Computed values

PBE gives a neutral vacancy on the N sublattice (site 2 of 6) in InGa₂Al₃N₆ (space group Cm, monoclinic) (periodic cell with 36 atoms) a total magnetic moment per cell of 1 Bohr magnetons and a largest on-site spin moment of 0.171 Bohr magnetons. HSE06 predicts that the AgCu₂Cl₃(1 0 0) surface (space group I4̄m2, tetragonal) (5.7 Å slab) has a theoretical lowest direct band-gap energy E_dir of 2.706 eV. r2SCAN0 gives Mg substituting for In in InGaAlP3 (space group P3m1) (under +1% of biaxial strain in the (0001) plane (on the ordered crystal's own axes), 1 in 4) (remark: doubtful) a total magnetic moment per cell of 0.000 Bohr magnetons and a largest on-site spin moment of 0.000 Bohr magnetons. PW91 gives the face-centered cubic cobalt(0 0 1) surface (5.3 Å slab) (remark: doubtful: it includes the strain energy of another functional's geometry) a surface formation energy of 2.53 J/m². In experiments on Co (Fm-3m), the mean surface energy is 1.95 J/m² (solid-vapour, near melting point). r2SCAN+rVV10 predicts that a two-dimensional (2D) nanosheet of 3R-molybdenum diselenide (number of layers: 3) (remark: doubtful) has an ionisation energy of 5.22 eV. PET-MAD-S 1.6 (machine-learned potential) gives a two-dimensional (2D) nanosheet of HgPSe₃ (space group C2/c, monoclinic) (layer count 1) (remark: doubtful: it includes the strain energy of another functional's geometry) a formation energy from the elements of -0.17 eV atom⁻¹. GFN1-xTB (tight binding) gives HfGeSi₄N₈ (space group P1, triclinic) a volume of 11.3 A^3/atom. r2SCAN predicts that the tungsten phosphide(1 0 0) surface (space group I4₁md, tetragonal) (6.4 Å slab) (remark: doubtful: it includes the strain energy of another functional's geometry) has a surface formation energy of 2.37 J/m².